With transition-state theory on r2SCAN-D4//PBE0-D3(BJ), we obtain for the gas-phase reaction InEt3 → InHEt2 + C2H4 (remark: not checked against measurements) a log10 k∞ (s⁻¹) at 200 °C of -1.7, a log10 k∞ (s⁻¹) at 300 °C of 0.8 and a log10 k∞ (s⁻¹) at 400 °C of 2.6.
Calculations on the gas-phase reaction SnH3F → SnH2 + HF with transition-state theory on ωB97M(2)//PBE0-D3(BJ) (remark: not checked against measurements) yield a log10 k∞ (s⁻¹) at 200 °C of -10.4, a log10 k∞ (s⁻¹) at 300 °C of -6.1 and a log10 k∞ (s⁻¹) at 400 °C of -3.1.